Within GGA-PBEsol, tetragonal Mn-Fe-Ni compound Mn4Fe3Ni [P-4m2] (remark: doubtful) is found to have an a of 3.482 angstrom, a c-axis lattice parameter of 6.943 angstrom, a crystal density of 8.800 g/cm^3 and a mean nearest-neighbour (NN) spacing of 2.448 angstrom.
tetragonal scandium lead tantalum oxide ScPb2TaO6 [P4/mbm] was studied in HSE, where its a equals 5.697 angstrom, its c-axis lattice parameter equals 8.236 angstrom, its crystal density equals 9.149 g/cm^3, its mean nearest-neighbour (NN) spacing equals 2.099 angstrom, its shortest bond length from O to its first coordination sphere equals 1.973 angstrom and its longest O–neighbour distance in the first coordination sphere equals 2.145 angstrom.
Within GGA-PBEsol, monoclinic Co-Ag-Ir compound Co2Ag2Ir3 [Cm] (+0.8% equibiaxial strain in (001)) is found to have an a of 9.257 angstrom, a unit-cell parameter b of 2.714 angstrom, a c-axis lattice parameter of 7.736 angstrom, a crystal density of 15.56 g/cm^3, a mean nearest-neighbour (NN) spacing of 2.547 angstrom and a shortest bond length from Ir to its first coordination sphere of 2.503 angstrom.
Experiment gives ZnTe (F-43m) a density of 5.636 g/cm³ (300 K). hexagonal zinc telluride [P6_422] was studied in HSE, where its a equals 4.312 angstrom, its c-axis lattice parameter equals 9.725 angstrom, its crystal density equals 6.138 g/cm^3, its mean nearest-neighbour (NN) spacing equals 2.697 angstrom, its shortest bond length from Te to its first coordination sphere equals 2.697 angstrom and its longest Te–neighbour distance in the first coordination sphere equals 2.697 angstrom.